Formula; Symmetry; Case; Method; Remark; Result
amorphous SiOCN (hydrogen content 11 at.%, cell composition Si40O40N18C10H14); -; one Kr atom, at one cell's lowest site, centred 2.85 Å from the nearest atom of the undisturbed glass, closest contact Kr to H 2.85 Å; r2SCAN on r2SCAN+rVV10 geometries; "not checked against measurements; the glass is a bond-switching model"; solution energy (from the free gas, negative if bound) 0.00 eV
amorphous HfO2 with one added Ir atom; -; charge +1, Fermi level at mid-gap, mean over cells' lowest sites; DD-PBE0 on r2SCAN geometries; "not checked against measurements; a learned potential made the glass; the glass settled further in some cells"; solution energy (against a free Ir atom) -4.08 eV
CuAl2; I4/mcm; Pt on Cu's site; PBEsol on r2SCAN geometries; not checked against measurements; solution energy (against bulk Pt and bulk Cu) -1.67 eV
amorphous SiOCN with 11% H and one added Ru atom; -; charge -1, Fermi level at mid-gap, mean over cells' lowest sites; HSE06 on r2SCAN geometries; "not checked against measurements; the glass is a bond-switching model"; solution energy (against a free Ru atom) -1.94 eV